formula, case, method, remark, ΔE_mix vs. isostructural 2D Al6Se5S and 2D Ga6Se5S [meV per atom]
Al2Ga4SSe5, ultrathin sheet, SCAN, doubtful: it includes the strain energy of another functional's geometry, -14.38